gaseous Mo(NtBu)(NH2)2⁻, doublet, anion of: diamido(tert-butylimido)molybdenum by ωB97M-V//ωB97X-D3(BJ) → electronic energy of the quartet relative to the doublet 0.39 eV
amorphous phase of InGaZnO4 (3 K/ps quench), O atom (bonded to 1 In, 1 Ga and 1 Zn at 1.81 to 2.09 Å), no defects, quench #1 by LAK on r²SCAN geometries (remark: such values missed their lab check; a learned potential made the glass) → quadrupole coupling C_Q of ¹⁷O 4.63 MHz
free pair of neutral vanadium and gold atoms, lowest-energy state found, with respect to the isolated atoms by scalar-relativistic r²SCAN (remark: not checked against measurements; r2SCAN's free V atom has a configuration that isn't the lowest in CCSD(T)) → interaction energy (1 Å apart) 155.4 eV, interaction energy (1.1 Å apart) 96.95 eV, interaction energy (1.2 Å apart) 61.05 eV, interaction energy (1.3 Å apart) 38.60 eV, interaction energy (1.4 Å apart) 24.27 eV, interaction energy (1.5 Å apart) 14.91 eV
wurtzite ZnO with 33.3% Mg on the cation sublattice, (0001) film, +2% biaxial strain, Zn32Mg16O48 SQS cell, homogeneous polarization switching via the h-BN-like structure by r²SCAN+rVV10 (remark: this method missed its lab check; real films switch at far lower fields) → intrinsic coercive field from the path's steepest slope (forward) 13.7 MV/cm, intrinsic coercive field from the path's steepest slope (backward) 13.7 MV/cm
the reaction Si2H6* → SiH3SiH2* + H* on Si-terminated TiSi(210) (axes b < c < a) by RPBE//rev-vdW-DF2 (remark: the barrier may be far too high, as the path may not begin at the reactant's lowest pose) → energy of the transition state relative to the gas-phase reactant -0.36 eV
In-Zn-O in the amorphous phase (In:Zn at. ratio 1:5), Zn atom (bonded to 4 O; 3.90 Å from the defect) at interstitial H (charge -1; as H on metal; nearest metals Zn at 1.7 Å, Zn at 1.7 Å, In at 2.7 Å, In at 3.0 Å and Zn at 3.0 Å) by HSE06 on r²SCAN geometries (remark: such values missed their lab check; a learned potential made the glass; usually not the lowest form at this charge; the sign means little, as η is near 1) → quadrupole coupling C_Q of ⁶⁷Zn 13.6 MHz
Hf0.5Zr0.5O2 with the monoclinic P21/c structure, Er acceptors on 6.25% of the cation sublattice, O-site vacancies (1.56%) providing charge compensation, relaxed lattice parameters and positions (zero stress), one Hf15Zr15Er2O63 SQS, no configurational averaging by PBEsol (remark: not checked against measurements; 4f levels left out) → calculated band gap (counting any defect levels) 3.67 eV
CH3NCH adsorbed on Al/Sc-terminated Al3Sc(111) by rev-vdW-DF2 (remark: this method missed its lab check) → formation energy (against CH4(g), NH3(g) and H2(g)) 1.60 eV